compound; system; theory; remark; calculated doped-minus-undoped band gap difference using the host-like band edges [eV]
GaP (space group F-43m) doped with 7.7×10²⁰ cm⁻³ C occupying 3.12% of the Ga sublattice; neutral dopants in a periodic supercell, undoped r2SCAN lattice parameters, without SOC; r²SCAN; not checked against measurements; -0.059
α-Ga2O3 (R-3c) with F on 4.17% of the O sites (2.6×10²¹ cm⁻³); periodic array of neutral dopants, at the undoped r2SCAN lattice, no spin-orbit coupling; r²SCAN; the same calculation in HSE06 missed its lab check; -0.122
InSb (space group F-43m) doped with 4.5×10²⁰ cm⁻³ Bi occupying 3.12% of the Sb sublattice; periodically arranged neutral impurities, cell dimensions from r2SCAN+rVV10 for the undoped crystal, no spin-orbit interaction; HSE06 on r²SCAN geometries; this method missed its lab check; -0.043
2H-MoTe2 (space group P63/mmc) doped with 1.6×10²¹ cm⁻³ selenium occupying 6.25% of the tellurium sites; bulk layered structure, periodically repeated neutral impurities, r2SCAN+rVV10 lattice of the pure host, spin-orbit coupling not included; r²SCAN on r²SCAN+rVV10 geometries; the same calculation in HSE06 missed its lab check; -0.015
Zn2SnO4 (P4122) with Sb on 25% of the Sn sites (3.1×10²¹ cm⁻³); periodic array of neutral dopants, at the undoped r2SCAN lattice, no spin-orbit coupling; TASK on r²SCAN geometries; the same calculation in HSE06 missed its lab check; -0.349
Nb-doped α-Ga2O3 (R-3c) with 3.12% of the Ga sites substituted (1.3×10²¹ cm⁻³); neutral dopants in a periodic supercell, undoped r2SCAN lattice parameters, without SOC; r²SCAN; "the same calculation in HSE06 missed its lab check; dopant states pin the Fermi level, so the carrier count is an estimate"; 0.137
GaAs (space group F-43m) doped with 6.9×10²⁰ cm⁻³ Hf occupying 3.12% of the Ga sublattice; neutral dopants in a periodic supercell, undoped r2SCAN lattice parameters, without SOC; LAK on r²SCAN geometries; the same calculation in HSE06 missed its lab check; 0.130
InGaZnO4 (space group R3m) with 4% Ta substitution on the In sublattice (4.9×10²⁰ cm⁻³); crystalline, separate Ga and Zn layers, periodic dopants (q = 0), undoped r2SCAN cell, w/o SOC; LAK on r²SCAN geometries; the same calculation in HSE06 missed its lab check; -0.019
Ta-substituted anatase TiO2 (I41/amd) ([Ta] = 1.8×10²¹ cm⁻³, 6.25% of Ti sites); neutral dopants in a periodic supercell, undoped r2SCAN lattice parameters, without SOC; TASK on r²SCAN geometries; the same calculation in HSE06 missed its lab check; 0.172
GaP (space group F-43m) doped with S to 1.5×10²¹ cm⁻³ (6.25% substitution of P); neutral dopants in a periodic supercell, undoped r2SCAN lattice parameters, without SOC; r²SCAN; the same calculation in HSE06 missed its lab check; 0.028
2H-WSe2 (P63/mmc) with Sb on 1% of the Se sites (3.2×10²⁰ cm⁻³); bulk layered crystal, periodic array of neutral dopants, at the undoped r2SCAN+rVV10 lattice, no spin-orbit coupling; LAK on r²SCAN+rVV10 geometries; the same calculation in HSE06 missed its lab check; -0.031
GaN (P63mc) with P on 1.39% of the N sites (6.1×10²⁰ cm⁻³); periodic array of neutral dopants, at the undoped r2SCAN lattice, no spin-orbit coupling; TASK on r²SCAN geometries; "the same calculation in HSE06 missed its lab check; other states lie between the host-like edges"; -0.006
heavily Sn-doped diamond (Fd-3m, doping concentration 2.8 × 10²¹ cm⁻³, 1.56% of C lattice sites); neutral dopants in a periodic supercell, undoped r2SCAN lattice parameters, without SOC; LAK on r²SCAN geometries; "the same calculation in HSE06 missed its lab check; other states lie between the host-like edges"; -0.633
BN in the cubic F-43m structure with 6.25% of the B atoms replaced by Sn (5.3×10²¹ cm⁻³); neutral dopants in a periodic supercell, undoped r2SCAN lattice parameters, without SOC; r²SCAN; the same calculation in HSE06 missed its lab check; -0.343
P-4m2 phase of InAlP2 with zinc substituted for 6.25% of its indium atoms (6.8×10²⁰ dopants per cm³); ordered alloy phase, periodic dopants in the neutral charge state, undoped r2SCAN lattice vectors, spin-orbit effects omitted; HSE06 on r²SCAN geometries; this method missed its lab check; -0.039
magnesium-doped GaAlAs2 (P-4m2) with [Mg_Ga] = 1.4×10²¹ cm⁻³ (12.5% of that sublattice); ordered alloy phase, periodic dopants in the neutral charge state, undoped r2SCAN lattice vectors, spin-orbit effects omitted; LAK on r²SCAN geometries; the same calculation in HSE06 missed its lab check; 0.122
ZnTe (space group F-43m) doped with 5.6×10²⁰ cm⁻³ I occupying 3.12% of the Te sublattice; periodically arranged neutral impurities, cell dimensions from r2SCAN+rVV10 for the undoped crystal, no spin-orbit interaction; HSE06 on r²SCAN geometries; this method missed its lab check; -0.016
BAs (space group F-43m) doped with C to 1.1×10²¹ cm⁻³ (3.12% substitution of As); neutral dopants in a periodic supercell, undoped r2SCAN lattice parameters, without SOC; r²SCAN; the same calculation in HSE06 missed its lab check; -0.004
AlP (F-43m) with Ge on 3.12% of the Al sites (7.6×10²⁰ cm⁻³); periodic array of neutral dopants, at the undoped r2SCAN lattice, no spin-orbit coupling; r²SCAN; "the same calculation in HSE06 missed its lab check; its carriers are neither clearly free nor bound"; -0.008
GaSb (space group F-43m) doped with 5.5×10²⁰ cm⁻³ Sc occupying 3.12% of the Ga sublattice; periodically arranged neutral impurities, cell dimensions from r2SCAN+rVV10 for the undoped crystal, no spin-orbit interaction; TASK on r²SCAN geometries; the same calculation in HSE06 missed its lab check; 0.140
Lu-substituted In2O3 (Ia-3, 1.56% of In atoms replaced, dopant density 4.8×10²⁰ cm⁻³); periodically repeated neutral dopants, site with 6 O neighbors and point symmetry 2, r2SCAN lattice constants of the pristine host, no SOC; r²SCAN; "the same calculation in HSE06 missed its lab check; another form is close in energy, and other methods may prefer it"; 0.048
CdTe (space group F-43m) doped with 4.5×10²⁰ cm⁻³ P occupying 3.12% of the Te sublattice; periodically arranged neutral impurities, cell dimensions from r2SCAN+rVV10 for the undoped crystal, no spin-orbit interaction; TASK on r²SCAN geometries; the same calculation in HSE06 missed its lab check; -0.031
ZnTe (space group F-43m) doped with 2.8×10²⁰ cm⁻³ As occupying 1.56% of the Te sublattice; periodically arranged neutral impurities, cell dimensions from r2SCAN+rVV10 for the undoped crystal, no spin-orbit interaction; r²SCAN; the same calculation in HSE06 missed its lab check; -0.040
AlP (space group F-43m) doped with C to 1.5×10²¹ cm⁻³ (6.25% substitution of P); neutral dopants in a periodic supercell, undoped r2SCAN lattice parameters, without SOC; LAK on r²SCAN geometries; the same calculation in HSE06 missed its lab check; -0.025